According to r2SCAN+rVV10, Zn2InAsSe2 (space group Pmn21, No. 31) has a density of 5.45 g cm⁻³ and a cohesive energy of 3.06 eV/atom.